Simulation summary

ditungsten nitride (I41/amd, no. 141), O randomly substituted for N, 3.1 defects per 100 lattice sites, i.e. 9% of the N sublattice; PBEsol; typical nearest-neighbor distance d(O–O): 4.70 Å; typical interatomic distance from oxygen to the closest nitrogen atom: 2.78 Å; typical interatomic distance from oxygen to the closest tungsten atom: 2.13 Å; typical nearest-neighbor distance d(N–N): 2.83 Å; typical interatomic distance from nitrogen to the closest tungsten atom: 2.10 Å; typical nearest-neighbor distance d(W–W): 2.71 Å
transition state of the gas-phase protolysis Cu(acac)2 + HCOOH → Cu(HCOO)(acac) + Hacac, doublet path; Hacac: acetylacetone (enol), acac: acetylacetonate; ωB97X-D3(BJ); bond-forming H···O distance: 1.00 Å; Mayer bond order of the developing hydrogen–oxygen bond: 0.86
monoclinic (P21/c) HfO2 with Y on 6.25% of the cation sites and compensating vacancies on 1.56% of the O sites, clamped to the polar phase's (111) plane at +1% biaxial strain, in its own lowest orientation, one quasi-random Hf30Y2O63 cell; PBEsol (remark: not checked against measurements); smallest pseudocubic lattice constant: 4.929 Å; length of the middle pseudocubic axis: 5.084 Å; largest pseudocubic lattice parameter: 5.291 Å
a shorted capacitor of polar (Pca21) Hf0.5Zr0.5O2 (001) between W(110) electrodes, 8 cation planes thick, ordered alloy, bcc W strained to fit the film, abrupt single-domain model, polarization counted from cubic fluorite, with Y in place of all the outermost cations and 1/2 O removed for each outermost cation at its top interface, polarized away from the top interface; PBEsol on r2SCAN+rVV10 geometries (remark: not checked against measurements); electron barrier shift ΔΦ_e at the upper interface (nonstoichiometric minus stoichiometric): 0.91 eV
fluorinated monoclinic ZrO2(-111), with 18.0 F per nm², etch step *ZrF5 + *O + HF(g) + HF(g) → *ZrF5-F + *O-H + HF(g) (HF splitting its H-F bond over ZrF5 and O, with a second HF as the proton's relay), cell area 1.33 nm²; r2SCAN+rVV10 (remark: the surface is metastable, as it has a lower form); zero-point energy correction to the co-adsorption energy of the two reactant molecules: 0.16 eV
amorphous TiO2 with 4.1 OH per nm², reaction O-H* + Ti(NMe2)4 → O-Ti(NMe2)3* + HNMe2 (Ti(NMe2)4 = tetrakis(dimethylamido)titanium) at a full inhibitor layer of bis(dimethylamino)dimethylsilane (bound by SiMe2(NMe2)2 + H* → SiC4H12N* + C2H7N; 2.0 per nm²), 1.46 nm² cell; rev-vdW-DF2//r2SCAN+rVV10 (remark: not checked against measurements; one patch of a glass that a learned potential made); transition-state energy relative to the separated reactants: -0.27 eV; activation barrier from the adsorbed state: 0.50 eV; reaction energy with the products still adsorbed, referenced to the separated reactants: -0.44 eV; ΔE_r for non-interacting reactants going to non-interacting products: -0.74 eV
amorphous indium zinc oxide with an atomic In:Zn ratio of 1:3, O atom (bonded to 1 In and 3 Zn at 1.97 to 2.16 Å) (the higher in coupling of 2 such), melt-quench model no. 3, without defects; LAK on r2SCAN geometries (remark: such values missed their lab check; a learned potential made the glass); ¹⁷O quadrupolar coupling constant C_Q: -1.09 MHz
Hf2Si2O5N2 in the amorphous state, reaction Si-O + HF → Si-F + H-O of one molecule with one Si-O bond, at one 1.64 Å bond picked for a low transition state and for a low product, with the attacked Si bonded to 3 O and 1 N, and the leaving O to 1 Si and 2 Hf at angles of 90° and 138° to the bond; r2SCAN+rVV10 (remark: barely checked against measurements; a learned potential made the glass; other bonds change too; probably about 0.2 eV too low, to judge by coupled cluster on molecules; the search is unsure in glasses with a metal; the attacked bond doesn't fully break); E(TS) − E(free molecule) − E(empty glass): -0.50 eV; E_act with respect to the molecule's most favorable state next to the bond: 0.12 eV
[Mn(C6H5O7)(H2O)4]⁻ in aqueous solution, octahedral, sextet, ligand bound by 2 carboxyl O, protonated at alcohol O; ligand, in any protonation state: citrate; ωB97M-V/SMD//B3LYP-D4 with no outer waters; smallest Wiberg bond index for carboxy O atoms bound to Mn: 0.17; highest Mn–O(carboxyl) Wiberg bond order: 0.20; minimum Mn–water Wiberg bond order: 0.13; maximum Mn–OH₂ Wiberg bond index: 0.16
amorphous InGaZnO4 (cooled at 3 K/ps), O atom (bonded to 3 In and 1 Zn; 3.52 Å from the defect) at interstitial H (charge -1; as a hydroxyl; nearest metals In at 2.3 Å, Ga at 2.5 Å, In at 2.5 Å, Ga at 2.8 Å and Zn at 3.0 Å); LAK on r2SCAN geometries (remark: such values missed their lab check; a learned potential made the glass; metals trap two of the electrons, and in HSE06 such forms are almost never as stable as charge +1); ¹⁷O quadrupolar coupling constant C_Q: -2.45 MHz
the aqueous reaction H2O + [B(OH)3(OSiH3)]⁻ → [B(OH)4]⁻ + SiH3(OH), undissociated molecules at 1 mol/L in pure water, no explicit solvent; ωB97M-V/C-PCM//B3LYP-D4 (remark: checked against only a few measurements); ΔG at 25 °C: 11.4 kJ mol⁻¹
clean p(2×2)-reconstructed Si(100) surface with buckled dimers, etch step SF6(g) → 3 F (each on 1 Si) + SF3 (on 1 Si) (SF6 breaking its S-F bond), 1.18 nm² supercell; r2SCAN+rVV10; interatomic F-S distance in the activated complex (bond cleaved by the reaction): 1.85 Å; lower-bound estimate of the imaginary harmonic frequency at the transition state: 425 1/cm
Au-Cd compound Au3Cd (Pm-3m, no. 221); r2SCAN + Boltzmann transport (remark: this method missed its lab check); phonon-limited electrical resistivity at 295 K: 6.22 uOhm cm; phonon-limited electrical resistivity at 373 K: 7.88 uOhm cm; phonon-limited electrical resistivity at 673 K: 14.4 uOhm cm
HCO* dissociation to CH* + O* at the (110) surface of molybdenum; rev-vdW-DF2 (remark: not checked against measurements); reaction energy for separately adsorbed reactants and products: -1.84 eV
gas-phase reaction SnCl2(CO) → SnCl2 + CO; ωB97M-V//PBE0-D3(BJ) (remark: not checked against measurements; a ligand is only loosely held); BDE at 298 K: 15.8 kJ mol⁻¹; reaction Gibbs free energy at 298 K and 1 bar: -19 kJ mol⁻¹; reaction Gibbs free energy at 500 K and 1 bar: -45 kJ mol⁻¹; reaction Gibbs free energy at 700 K and 1 bar: -71 kJ mol⁻¹
amorphous In-Ga-Zn oxide (In:Ga:Zn = 1:3:6), Ga atom (neighbours O at 1.85, 1.88 and 1.90 Å; nearest metal In at 3.06 Å; 2.57 Å from the defect) with the most spin in its sphere at an O vacancy holding one H (charge 0; as H on metal; the missing O was bonded to 2 In, 1 Ga and 1 Zn; nearest metals In at 1.9 Å, Zn at 2.0 Å, Ga at 2.6 Å, In at 2.6 Å and Zn at 3.0 Å); r2SCAN (remark: not checked against measurements; a learned potential made the glass; this method's Ga and In couplings were 30 to 70% too small in two measured radicals; the isotropic part lacks core polarization; this form is never the stable one in HSE06); Fermi contact term of the ⁶⁹Ga nucleus: 2588 MHz; principal hyperfine parameter A_ii(⁶⁹Ga), smallest by absolute value: 2514 MHz; intermediate-magnitude ⁶⁹Ga A-tensor principal component: 2517 MHz; principal value of A(⁶⁹Ga) with the largest magnitude: 2734 MHz
RhCl2(OH)⁺ → RhCl(OH)⁺ + Cl (gas phase); ωB97M-V//ωB97X-D3(BJ) (remark: not checked against measurements); ΔE_diss(0 K): 2.10 eV
fluorinated monoclinic HfO2(-111) with a surface F density of 18.3 × 10¹⁴ cm⁻², surface Hf atom (bonded to 5 F and O, and to N of the adsorbate; 0.1 Å below the adsorbate-free surface's top heavy atom) beside intact adsorbed SiMe3(NMe2), at a coverage of 0.76/nm²; HSE06 ΔSCF on r2SCAN+rVV10 geometries (remark: its lab check passed, but had no case like this; the surface is metastable, as it has a lower form; a bond of the surface opens; less sure for a transition metal in a compound); Hf 4f7/2 chemical shift referenced to the substrate's own Hf 4f7/2 line: 1.20 eV
addition VOCl3(g) + N2H4(g) → V(NH2NH)(OH)Cl3(g); ωB97X-D3(BJ); entropy of reaction at 298 K and 1 bar: -169.7 J/(mol K); reaction zero-point energy change ΔE_ZPE: 3.6 kJ mol⁻¹
polar orthorhombic (Pca21) ZrO2 with Nb on 12.5% of the cation sites and N on 6.25% of the anion sites, stress-free, one quasi-random Zr28Nb4O60N4 cell; LDA (remark: not checked against measurements); direction-averaged optical permittivity: 6.01
C2H2 adsorbed on Ni/Si-terminated NiSi(010) (axes b < a < c); rev-vdW-DF2 (remark: this method missed its lab check on binding energies); ΔG_ads (harmonic approximation, 200 °C, 10 Pa): -1.47 eV; ΔG_ads (harmonic approximation, 300 °C, 10 Pa): -1.21 eV; ΔG_ads (harmonic approximation, 400 °C, 10 Pa): -0.95 eV
HZO (Pc, no. 7), O interstitial, polar orthorhombic phase, Hf and Zr in alternate (001) planes, charge +1, spin 1/2, about C1 symmetry, nucleus: O with 2 Zr at 2.13 to 2.32 Å and 2 Hf at 2.15 to 2.23 Å, 2.57 Å from the atom with the most spin; r2SCAN on HSE06 geometries (remark: this charge is never the stable one; in a test radical the isotropic part was over 25% off the all-electron value); ¹⁷O isotropic hyperfine coupling constant: -4.36 MHz; anisotropic ¹⁷O hyperfine coupling constant b (A∥ = a + 2b): -3.29 MHz
α-alumina, interstitial C, charge +1, spin 1/2, about C1 symmetry, nucleus: Al with 5 O at 1.80 to 2.06 Å and 1 C at 1.86 Å, 1.86 Å from the atom with the most spin; HSE06 (remark: this charge is never the stable one; the isotropic part lacks core polarization); aluminum-27 A-tensor principal value closest to zero: -17.3 MHz; aluminum-27 A-tensor principal value ranked second by magnitude: -24.8 MHz; principal ²⁷Al hyperfine coupling of largest magnitude: -27.3 MHz
tetragonal RuTa, relaxed using the r2SCAN functional; r2SCAN + Boltzmann transport with a constant mean free path (remark: this method missed its lab check; the lattice has imaginary phonons at 295 K in one or more functionals; the mean Hall coefficient's sign depends on the scattering that is assumed); ordinary low-field Hall coefficient R_H for B ∥ a at 295 K (negative for electrons): -0.355 ×10⁻¹⁰ m³/C; initial slope dρ_H/dB of the ordinary Hall resistivity at 295 K for B ∥ c (negative if electron-like): -0.916 ×10⁻¹⁰ m³/C; orientationally averaged weak-field ordinary Hall coefficient at 295 K: -0.542 ×10⁻¹⁰ m³/C
HCOOH* dissociation to HCOO* + H* at the (211) surface of rhodium; harmonic transition-state theory on r2SCAN+rVV10//rev-vdW-DF2 (remark: the same calculation in rev-vdW-DF2 missed its lab check on barriers; the slab's lower magnetic state isn't used); log10 of the forward rate coefficient in s⁻¹ at 200 °C: 11.0; log10 of the forward rate coefficient in s⁻¹ at 300 °C: 11.3; log10 of the forward rate coefficient in s⁻¹ at 400 °C: 11.5; base-10 logarithm of the per-site reverse rate constant in s⁻¹ at 300 °C and unit coverages: 2.4; base-10 logarithm of the reactive sticking coefficient at 300 °C: 0.0
interstitial O near the a-HfO2/a-In3GaZn2O8 interface, layer: amorphous HfO2, distance from interface 1: 5.9 Å, bonded atoms: 2 Hf + 1 O (charge +2), 3 Hf (charge -2); HISS (remark: one site in one model; the glass itself may hold the carrier; includes a wider rearrangement of the stack; the defect moves or rebonds away from this site; not converged with the cell's size; the same calculation in HSE06 missed its lab check); E(+2/0) − E_V, with E_V of amorphous In3GaZn2O8: 0.60 eV
amorphous Si2N2O, reaction Si-O + HF → Si-F + H-O of one molecule with one Si-O bond, at one 1.63 Å bond picked for a low transition state, with the attacked Si bonded to 3 O and 1 N, and the leaving O to 2 Si at an angle of 122° to the bond; PBE0-D3(BJ) on r2SCAN+rVV10 geometries (remark: the same calculation in r2SCAN+rVV10 missed its lab check on reaction energies; a learned potential made the glass; the attacked bond doesn't fully break); reaction energy relative to the gas-phase molecule and the pristine glass (negative = exothermic): -0.64 eV
the reaction Al(CH3)3Cl* + Ta(CH3)3Cl* → Ta(CH3)4Cl* + Al(CH3)2Cl* on Al-terminated Al3Ta(110); RPBE//rev-vdW-DF2 (remark: this method puts whole depositions too far uphill); reaction energy for separately adsorbed reactants and products: 0.72 eV
COH adspecies on the Al termination of RuAl(100); RPBE//rev-vdW-DF2 (remark: the same calculation in rev-vdW-DF2 missed its lab check); reaction energy to form it from the gases CH4, H2O and H2: 3.22 eV
gaseous CoI, name: cobalt monoiodide; ωB97M-V without VV10//ωB97X-D3(BJ) (remark: not checked against measurements); average static electronic dipole polarizability: 10.0 Å3
O at the Σ5 (210)[001] symmetric tilt grain boundary in fcc Ir, interstitial, 3.03 solute atoms per nm²; PBEsol + Landauer transport (remark: the same calculation in r2SCAN missed its lab check on pure metals' clean boundaries; the solute changed the boundary's structure); ΔRA relative to the clean boundary: 0.195 fΩ m²; resistance-area product: 0.646 fΩ m²; average electron reflection coefficient: 57.1 %; G/A (Landauer): 0.8846 ×10¹⁵ S/m²
SiO2 on the polar faces of 4H-SiC, O atom (bonded to 1 H at 0.97 Å and 1 Si at 1.65 Å with an angle of 112°; bonded to the added H; 3.1 Å into the amorphous SiO2 from the interface at the Si face (0001) of 4H-SiC) at interstitial H (charge +1; 3.8 Å into the amorphous SiO2 from the interface at the Si face (0001) of 4H-SiC) in a stack; HSE06 ΔSCF (remark: atoms' shifts narrowly missed their lab check; one small model of the interface; a bond of the stack has broken); O 1s binding energy shift relative to the average inside the defect-free amorphous SiO2: 1.54 eV